Q: What does PBEsol give for the Al adatom on Al/Cu-terminated C2/m CuAl(100) (ideal cut, lowest-energy termination, cell with β = 125°) (remark: the same calculation in r2SCAN missed its lab check on pure metals' adatoms; this ideal face wouldn't be stable in equilibrium)?
A: The activation energy for migration along [01̄0] is 0.35 eV and the diffusion activation energy Q = E_f + E_m along [01̄0], stoichiometric crystal at 300 °C is 0.66 eV.

Task: estimate the r2SCAN result for the Mg_Al-O_i pair in aluminum [Fm3̄m, #225] (108-atom host supercell).
Answer: Mg–O separation in the most stable configuration found 1.96 Å

Task: estimate the r2SCAN result for an O atom (bonded to 2 Ga and 2 Zn; 2.51 Å from the defect) at interstitial H (charge -1; as H on metal; nearest metals Zn at 1.7 Å, Ga at 1.7 Å, Zn at 2.9 Å, Zn at 3.0 Å and In at 3.3 Å) in a-InGaZnO (In:Ga:Zn = 1:1:2) (remark: not checked against measurements; a learned potential made the glass; usually not the lowest form at this charge; includes a lasting rearrangement of the glass; without the cell's charged background, about 0.2 eV higher per unit of positive charge; with the core hole its sign may differ).
Answer: O 1s BE shift (initial state only) vs. mean O BE of the defect-free film -0.10 eV and initial-state ΔBE(O 1s) vs. the same atom without the defect -0.12 eV

Task: estimate the r2SCAN on r2SCAN+rVV10 geometries result for intact adsorbed InMe3 on AlN(101̄0) (clean surface) (coverage 1.08 × 10¹⁴ cm⁻²) (remark: partly dissociated, with a bond stretched by over 18%; at best metastable, as a reacted form is lower).
Answer: vacuum level with the adsorbate relative to that of the adsorbate-free surface -0.41 eV

Q: What does r2SCAN give for an O atom (bonded to 1 In, 1 Ga and 2 Zn; 2.87 Å from the defect) at an O vacancy (charge +2; the missing O was bonded to 1 In, 1 Ga and 2 Zn; nearest metals Zn at 2.2 Å, Zn at 2.4 Å, In at 2.4 Å, Ga at 3.0 Å and In at 3.6 Å) in InGaZnO₄ in the amorphous phase (remark: not checked against measurements; a learned potential made the glass; includes a lasting rearrangement of the glass; without the cell's charged background, about 0.2 eV higher per unit of positive charge; with the core hole its sign may differ)?
A: The O 1s BE shift (initial state only) vs. mean O BE of the defect-free film is 0.97 eV and the initial-state ΔBE(O 1s) vs. the same atom without the defect is 0.62 eV.

Task: estimate the r2SCAN result for MgO [Fm-3m] (in tension along [111], other stresses relaxed) (remark: past the first instability in r2SCAN).
Answer: interatomic distance of the most elongated Mg-O neighbor pair at 32.5% strain in tension 2.362 Å, interatomic distance of the most elongated Mg-O neighbor pair at 35% strain in tension 2.388 Å, interatomic distance of the most elongated Mg-O neighbor pair at 37.5% strain in tension 2.414 Å, interatomic distance of the most elongated Mg-O neighbor pair at 40% strain in tension 2.440 Å, interatomic distance of the most elongated Mg-O neighbor pair at 42.5% strain in tension 2.466 Å and interatomic distance of the most elongated Mg-O neighbor pair at 45% strain in tension 2.493 Å

Task: estimate the rev-vdW-DF2 result for splitting of chemisorbed Ru(CH₂CHCCH₂) into a ruthenium adatom and adsorbed CH₂CHCCH₂ on Ru(101̄5) (remark: this method missed its lab check).
Answer: forward barrier E_a,fwd, referenced to the adsorbed reactant 0.90 eV

Task: estimate the HSE06 ΔSCF on r2SCAN geometries result for an O atom (neighbours Ga at 1.82 Å (which has 4 O), Zn at 1.94 Å (3 O), Zn at 1.95 Å (5 O); 2.73 Å from the defect) at interstitial H (charge -1; as H on metal; nearest metals Zn at 1.6 Å, Ga at 1.8 Å, In at 3.0 Å, In at 3.2 Å and Zn at 3.3 Å) in a-InGaZnO (In:Ga:Zn = 2:1:1) (remark: not checked against measurements; a learned potential made the glass; usually not the lowest form at this charge; without the cell's charged background, about 0.2 eV higher per unit of positive charge).
Answer: ΔE_B(O 1s) with respect to the pristine-film O average -0.58 eV

Task: estimate the RPBE//rev-vdW-DF2 result for the cleavage of one Cl atom from adsorbed SiCl₂ to form SiCl* and Cl* on the Sc/Si termination of ScSi(010) (axes chosen so that c < a < b) (remark: not checked against measurements; the program warned about an electronic state; a bond is so stretched that an adsorbate may be little more than its pieces).
Answer: reaction energy with each species adsorbed separately -1.27 eV

Q: What does rev-vdW-DF2 give for CH₃N(CH₂)CH₂CH(CH₃)O/Ni(111)?
A: The net QTAIM charge on the adsorbate is -0.62 e, the adsorbate-induced work function change, one adsorbate per 0.85 nm² is -1.65 eV and the highest harmonic wavenumber of the adsorbate is 3020 cm-1.

Task: estimate the r2SCAN+rVV10 with HSE06 band edges result for a Pd-for-Mo substitution in 2H-molybdenum disulphide [P6₃/mmc, #194] (remark: less sure for a partly filled d or f shell).
Answer: ε(+1/0) − E_v 0.14 eV and E_c − ε(+1/0) 1.34 eV

Q: What does r2SCAN+rVV10 give for the etch step (*Si)GeI3 → *SiI + GeI2(g) (GeI2 leaving) on hydrogen-terminated silicon (111) with one Si-H bond per top-layer atom (lateral cell size: 1.15 nm²)?
A: The Si-I distance at the transition state (a bond that the reaction forms) is 3.02 Å, the scissile Ge–I bond length in the transition structure is 2.70 Å and the scissile Ge–Si bond length in the transition structure is 2.75 Å.

Task: estimate the r2SCAN + spin-orbit coupling + Boltzmann transport with a constant mean free path result for CaPdSn [Pnma] (r2SCAN structure, axes b < a < c) (remark: the same calculation in r2SCAN missed its lab check).
Answer: low-field ordinary Hall constant at 295 K for a field applied along the a direction (positive if hole-like) 1.40 ×10⁻¹⁰ m³/C, initial slope dρ_H/dB of the ordinary Hall resistivity for B ∥ b at 295 K (negative if electron-like) -4.11 ×10⁻¹⁰ m³/C, low-field ordinary R_H (295 K, H ∥ c) -4.86 ×10⁻¹⁰ m³/C and direction-averaged ordinary low-field Hall coefficient R_H at 295 K (negative for electrons) -2.52 ×10⁻¹⁰ m³/C

Task: estimate the HSE06+D3(BJ) result for the oxygen dangling bond (two aluminum neighbors) with added hydrogen close to the interface of amorphous Al₂O₃ on single-layer MoS₂ (in the amorphous Al₂O₃, 1.7 Å away from interface 1) (remark: one site in one model; a lower structure may be missing; not checked against measurements).
Answer: passivation reaction energy (negative if exothermic) exchanging atoms with H2 molecules (Fermi level at mid-gap of monolayer MoS2) -2.38 eV

Q: What does HSE06 give for Cu4 Mg1 Y1 [F4̄3m, #216] (remark: not checked against measurements)?
A: The G/A (ballistic) across (001) is 0.535 ×10¹⁵ S/m², the G/A (ballistic) across (110) is 0.592 ×10¹⁵ S/m², the G/A (ballistic) across (111) is 0.600 ×10¹⁵ S/m² and the orientation-averaged ballistic conductance per unit area is 0.578 ×10¹⁵ S/m².

Task: estimate the r2SCAN molecular dynamics result for one impact of a neutral 14 eV Ar atom on graphite (0001) substrate (60° off normal, 0 K slab, initial line of flight 1.42 and 1.17 Å from two outermost-layer C atoms) (remark: one trajectory, not a mean).
Answer: Ar projectile depth at deepest penetration (from the topmost host atom, positive downward) -1.90 Å, minimum over time of the distance from the projectile to the nearest C atom 2.19 Å and max. recoil KE of any C slab atom 0.75 eV